With TPSS, we obtain for Ag$_{3}$AsSe$_{4}$ (P$\bar{4}$3m) a density of states within about 0.2 eV of the Fermi level of 0.474 states/eV per atom. With r2SCAN+rVV10, we obtain for CaPtP (calcium platinum phosphide) (I4$_{1}$md) a density of states within about 0.2 eV of the Fermi level of 0.310 states/eV per atom. With r2SCAN+D3(BJ), we obtain for ZrS3 (P21/m) (+0.75% uniaxial strain along [100]) a lowest optical phonon at the zone centre (negative if imaginary) of 83.07 cm⁻¹. Calculations on platinum (Pt) (P6$_{3}$/mmc) with LDA (VWN) (remark: doubtful: it includes the strain energy of another functional's geometry) yield an energy relative to the fcc structure of 30.51 meV/atom.